First-principles data

Calculations on Zr2CSi in Pmc21 with PET-MAD-S 1.6 (machine-learned potential) yield a bulk modulus B of 172 GPa.
Calculations on BaIn2PbO6 in R-3 with r²SCAN yield a mean atomic volume of 17.6 Å^3/atom.
With HSE06, we obtain for NbCuAg in P63/mmc a mean atomic volume of 15.4 Å^3/atom.
Calculations on HfAuGa intermetallic in F-43m, No. 216 (biaxially strained by +1% in the (001) plane) with rSCAN yield a computed minimum direct band gap of 1.057 eV.
Calculations on La4Pt2Cu5Ag intermetallic in Fmm2, No. 42 with PBEsol yield a mean atomic volume of 20.9 Å^3/atom.
With WC, we obtain for AlGa3N2P2 in Amm2, No. 38 a mean atomic volume of 15.6 Å^3/atom.
Calculations on Sr2HgO3 (strontium mercury oxide) in I4/mmm, No. 139 with PBEsol yield a formation energy from the elements of -2.01 eV/atom.
Calculations on Hf2CuPdAl2 intermetallic in C2/m, No. 12 with r²SCAN (remark: without LO-TO splitting) yield a top zone-centre optical mode of 442 1/cm.
With PBEsol, we obtain for CrSnO4 in P213 a bulk modulus B of 30 GPa.
Calculations on PbPdPt2O6 (lead palladium platinum oxide) in Cmmm, No. 65 with HSE06 yield a formation energy from the elements of -0.60 eV/atom.
Calculations on CdPb2TeO6 in Fm-3m, No. 225 with PBEsol yield a minimum optical phonon frequency ω_min at the Γ point (imaginary modes negative) of -192.7 1/cm, an average ε∞ of 6.106, a zero-frequency electronic refractive index (directional average) of 2.471 and a refractive index difference ne − no of 0.000.
Calculations on TiPb2S3Se3 in P3m1, No. 156 with LDA yield a N(E) within ~0.2 eV of EF of 0.267 states/eV per atom, a VRH shear modulus G of 13.64 GPa, a Hill-averaged Young's modulus of 36.88 GPa, a stiffness matrix element C11 of 106.2 GPa, a stiffness matrix element C12 of 35.39 GPa and a stiffness matrix element C13 of 27.77 GPa.
Calculations on chalcopyrite ZnGeAs2 in I-42d (+3.6% biaxial strain in the (001) plane, other dimensions held) with r²SCAN yield a minimum optical phonon frequency ω_min at the Γ point (imaginary modes negative) of 77.76 1/cm.
Calculations on CsKRbLaI6 in R3 with PBEsol yield a mean atomic volume of 52.5 Å^3/atom.
Calculations on TaTi3Si4 (tantalum titanium silicide) in Pmm2, No. 25 with HSEsol yield a N(E) within ~0.2 eV of EF of 0.349 states/eV per atom.
Calculations on Nb2SnS6 in P-3m1 with rVV10 yield a minimum optical phonon frequency ω_min at the Γ point (imaginary modes negative) of 26.01 1/cm.